We ran r2SCAN+rVV10 shifted to the HSE06 gap on SrSb2S4 (space group Cc) and found that its n(0) is 2.86, its ε_inf is 8.18, its refractive index at 589 nm is 3.23, its optical birefringence (λ → ∞) is 0.125, its Δn(589 nm) is 0.223 and its absorption threshold for vertical transitions at α = 1 μm⁻¹ is 2.45 eV.